{"formula": "Ti₂BiAs", "sg": "R-3m, no. 166", "xc": "HSE", "remark": "without LO-TO splitting", "ω_max(Γ) [1/cm]": 299}